Calculated properties

According to rev-vdW-DF2, the band of the antisymmetric N-H stretch of NH2 bonded to Si (one mode per cell) at the reacting site after the step NH3(g) → NH2* + H* (at the two atoms of one dimer (bare Si and bare Si)) on silicon (001) (clean, 2x1 reconstruction) (supercell cross-section 2.4 nm²) (remark: the product may have lower forms) has a harmonic wavenumber of 3501 cm-1.